Computed values

The (100) surface of CaSb₂ [Cmcm, orthorhombic] (11.4 Å slab) was studied in DFT (r2SCAN), where its mean density of states in a window of roughly ±0.2 eV centred on E_F equals 0.451 states/eV per atom. Within PBEsol+D3(BJ), the (10-10) surface of MgZnSe2 [R-3m] (6.6 Å film) is found to have an E_vac − E_CBM of 4.75 eV. Within HSEsol, a neutral native Mg interstitial in ZnCd₄MgSe₆ [Cm, monoclinic] (36-site supercell) is found to have a computed widest band gap in the vicinity of the Fermi level of 1.220 eV and a computed electronic gap between occupied and empty levels of 1.220 eV. Within r2SCAN+rVV10, Ge substituting for Si (next to 2 Si, 3 Ti and 4 Zr) in ZrTiSi2 [Pmn21] (1 in 16) (remark: doubtful: it includes the strain energy of another functional's geometry) is found to have a substitution energy of 0.30 eV. Within CHGNet 0.3.0 (machine-learned potential), the (112̄0) surface of NiPtCo [P3m1, trigonal] (5.2 Å slab) is found to have a surface energy γ of 1.50 J/m^2. Within rev-vdW-DF2, Sn replacing Ge in FeSi-type RhGe (substitution level 1/16) is found to have a mean density of states in a window of roughly ±0.4 eV centred on E_F of 0.318 states/eV per atom. The (112̄0) surface of AlB2-type YB₂ [P6/mmm, hexagonal] (11.5 Å slab) was studied in optB88-vdW, where its work function Φ equals 3.17 eV. Within DFT (PBE), KCsTeCl₆ [F4̄3m, cubic] (remark: doubtful: the cell and its end members may not have kept one structure) is found to have a mixing energy relative to Cs₂TeCl₆ and K₂TeCl₆ in the Fm3̄m structure of 3.721 meV per atom. rock-salt NbC [Fm3̄m, cubic] was studied in DFT (PBEsol) (remark: doubtful: it includes the strain energy of another functional's geometry), where its heat of formation equals -0.67 eV/atom. In experiments on it, the formation enthalpy is -33.2 kcal/mol (298 K). Within PET-OMat-S (machine-learned potential), W replacing Hf in CoHfSi [F4̄3m, cubic] (substitution level 1/8) is found to have a substitution energy of -0.08 eV. The (010) surface of Na₂KCl₃ [Immm, orthorhombic] (11.8 Å slab) was studied in hybrid DFT (HSE06), where its computed energy gap equals 6.23 eV. Within HSE06@PBE, the (010) surface of orthorhombic MgSiN2 [Pna21] (13.0 Å film) is found to have an ionization energy of 6.42 eV.